First-principles data

## bare a-HfO$_2$, reaction Hf* + TaCl5(g) → [1 Ta in Hf's place, with 1 Cl adsorbed]* + HfCl4(g) at a top Hf atom (originally bonded to 5 O), simulation cell with a 1.19 nm² cross-section parallel to the surface
ωB97M-V//r2SCAN+rVV10 results
remark: not checked against measurements; one patch of a glass that a learned potential made
energy change of the conversion reaction: -1.29 eV

## cubic In$_3$AlAs$_4$ (space group P$\bar{4}$3m, cubic), boron at an interstitial site, ordered alloy
DD-RSH-CAM results
remark: a charge may not be stable; a lower state may be missing; spin-orbit coupling matters here, and is left out; this method missed its lab check
transition level (+3/+1) above E$_v$: 0.13 eV
transition level (+3/+1) below E$_c$: 1.02 eV